When substitutional O on the Se site in TlPt₂Se₃ (space group #164) (under the most favorable growth conditions for the defect) is calculated with r2SCAN with HSE06 band edges, the formation energy with Fermi level in mid gap is 0.83 eV.
We ran r²SCAN on As in dilute solid solution in La₂Zn₆Ge₃ (space group #189) (remark: it replaces Ge) and found that its heat of solution at saturation is 0.85 eV and its change of volume is 0.8 Å³ per solute atom.
We ran r2SCAN+rVV10 on a (110)-oriented surface of ordered Hg₀.₁₂₅Cd₀.₈₇₅Te (space group #216) (terminated by HgCd₃Te₄ over Cd₄Te₄, from the bulk band edges) and found that its electron affinity is 4.62 eV.
When the (110) surface of MgHg2CdS4 (space group I-42m) (ending in MgCdS2 over Hg2S2, from the bulk band edges) is calculated with r2SCAN+rVV10, the electron affinity is 4.88 eV.
We ran r²SCAN on Siᵢ diffusion in bixbyite In₂O₃ (charge state +4) (remark: this method missed its lab check) and found that its migration barrier (in all three dimensions) is 2.34 eV.
We ran r²SCAN on a (20-1)-oriented surface of BeSnAsP (space group #9) (terminated by As over Be, from the bulk band edges) and found that its electron affinity is 4.03 eV.
We ran r2SCAN with HSE06 band edges on antisite Y on the Rb sublattice in RbYO₂ (space group #166) (remark: further charges may be stable) and found that its transition level above valence band (+2/+1) is 4.24 eV and its transition level below conduction band (+2/+1) is 0.92 eV.
When a (105)-oriented surface of La₅Al₄Br₄ (space group #140) (terminated by Br over Br (out of AlBr), La (out of La₃Al₂), La, AlBr, Br, La₂Al₂ (out of La₃Al₂), Br, La, AlBr, Al (out of AlBr), La and La₃Al₂) is calculated with r2SCAN+rVV10, the outer atoms move out from slab middle (Br) is -0.32 Å.
We ran r2SCAN with HSE06 band edges on Nb on Ti's site in CsNaTiO3 (space group Cmcm) (remark: further charges may be stable) and found that its emission width at 300 K (hole capture at charge 0) is 0.66 eV.
When interstitial H in Ba5SnTe6 (space group C2/m) (in the growth that favours it most) is calculated with r2SCAN+rVV10 with HSE06 band edges, the formation energy with Fermi level at valence band top (charge +1) is 0.52 eV and the formation energy with Fermi level at valence band top (charge -1) is 2.75 eV.
When a (100)-oriented surface of orthorhombic CaTiO₃ (terminated by 2 O over Ca) is calculated with r²SCAN, the filled surface states above valence top is 0.24 eV and the tensile surface stress averaged over directions is 0.6 N/m.
When substitutional Li on the Sr site in Sr₄SbAsO (space group #107) (4b (0, 0.5, 0.16)) is calculated with DD-RSH-CAM (remark: further charges may be stable), the transition level above valence band (0/-1) is 0.05 eV and the transition level below conduction band (0/-1) is 1.91 eV.
We ran r²SCAN on a (211)-oriented surface of CaMg₄Sn₂ (space group #136) (terminated by Mg over MgSn) and found that its work function is 3.72 eV.
When a (001)-oriented surface of AgGaGeSe₄ (space group #82) (terminated by 2 Se over AgGa, from the bulk band edges) is calculated with HSE, the ionization potential is 6.37 eV.
When Heᵢ diffusion in 4H-SiC (charge state 0) is calculated with RPA+ on HSE06's orbitals (remark: this method missed its lab check), the migration barrier (within the (0 0 1) plane) is 2.17 eV.
We ran r2SCAN+rVV10 with HSE06 band edges on substitutional Li on the Mg site in ordered Mg₀.₇₅Hg₀.₂₅Se (space group #215) and found that its transition level above valence band (0/-1) is 0.64 eV and its transition level below conduction band (0/-1) is 1.69 eV.
We ran HSE on a Mo monovacancy in 2H-MoS₂ (space group #194) (remark: v_Mo(-3) may not be converged) and found that its transition level above valence band (-2/-3) is 1.42 eV and its transition level below conduction band (-2/-3) is 0.02 eV.
We ran HSE on a (010)-oriented surface of NaAlI₄ (space group #62) (terminated by half a layer of I over NaAlI₂, from the bulk band edges) and found that its ionization potential is 7.24 eV.
When a (10-2)-oriented surface of LiSr₂ReN₄ (space group #11) (terminated by SrN (out of Sr₂N) over Sr (out of Sr₂N) and N) is calculated with r²SCAN, the tensile surface stress averaged over directions is 0.1 N/m.
We ran r²SCAN on a (001)-oriented surface of YMn₂Si₂ (space group #139) (terminated by Y over Si and, on the other side, terminated by Si over 2 Mn) and found that its mean surface energy is 1.91 J/m² and its mean tensile surface stress averaged over directions is -0.1 N/m.
We ran r²SCAN on a (112)-oriented surface of CuInSiS₄ (space group #82) (terminated by S over CuInSi, from the bulk band edges) and found that its electron affinity is 4.18 eV.
We ran r²SCAN on the (0001) surface of In2Ti5N3 (space group R-3m) (ending in Ti over N) and found that its work function is 4.78 eV.
When substitutional N on the Te site in 2H-MoTe₂ (space group #194) is calculated with r2SCAN+rVV10 with HSE06 band edges, the unpaired electrons (charge 0) is 1 and the unpaired electrons (charge -1) is 0.00.
When substitutional Si on the Ga site in ordered Ga₀.₁₂₅Al₀.₈₇₅N (space group #8) is calculated with r2SCAN with HSE06 band edges, the transition level above valence band (+1/0) is 5.17 eV and the transition level below conduction band (+1/0) is 0.06 eV.
When a (211)-oriented surface of Zn₄P₆N₁₂Se (space group #217) (terminated by half a layer of N over N, from the bulk band edges) is calculated with r²SCAN, the electron affinity is 2.15 eV.
We ran r2SCAN+rVV10 with HSE06 band edges on substitutional F on the Se site in K₂AgAs₃Se₆ (space group #14) (site 4e, (x, y, z) = (0.09, 0.22, 0.06), μ limit with the lowest defect E_form) and found that its formation energy with Fermi level in mid gap is 1.48 eV.
We ran r²SCAN on a (001)-oriented surface of Ti₄Cr₃Mn₅ (space group #38) (terminated by Mn over 2 Ti) and found that its work function is 4.13 eV.
When the (100) surface of CoIr4 (space group I4/m) (ending in half a plane of Co over Ir) is calculated with r²SCAN, the tensile surface stress averaged over directions is 2.7 N/m.
We ran HSE on substitutional Si on the N site in Al₂(CN₂)₃ (space group #167) (remark: further charges may be stable) and found that its transition level above valence band (+3/+1) is 2.34 eV, its transition level below conduction band (+3/+1) is 1.84 eV, its transition level above valence band (+1/0) is 2.60 eV, its transition level below conduction band (+1/0) is 1.57 eV, its transition level above valence band (0/-1) is 3.11 eV and its transition level below conduction band (0/-1) is 1.07 eV.
We ran r²SCAN on the (101) surface of TiPd2 (space group I4/mmm) (ending in Pd over Ti) and found that its surface energy is 2.01 J/m².
We ran r2SCAN+rVV10 with HSE06 band edges on a S monovacancy in Ag₃VSe₃S (space group #160) (under the most favorable growth conditions for the defect) (remark: further charges may be stable) and found that its formation energy with Fermi level at valence band top (charge 0) is 1.03 eV.
When a (100)-oriented surface of BiS₂ (space group #4) (terminated by Bi over S, from the bulk band edges) is calculated with r2SCAN+rVV10, the ionization potential is 5.22 eV.